Simulation summary

rhombohedral indium gallium zinc oxide (InGaZnO4) (space group R3m), B replacing Ga, substitution level 1/4 | PET-OMat-S (machine-learned potential) | substitution energy E_sub: 1.06 eV
D03 GaFe3, Cr replacing Fe (next to 8 Fe), substitution level 1/24 | r²SCAN+rVV10 | substitution energy E_sub: 1.11 eV
TaNb2N3 (space group P-3m1), Zr substituting for Nb (site 1 of 2), 1 in 16 | r²SCAN+SOC | substitution energy E_sub: -1.07 eV
MnPdCu4 (space group F-43m), Re substituting for Mn, 1 in 4 | LDA (remark: doubtful: it includes the strain energy of another functional's geometry) | substitution energy E_sub: 0.44 eV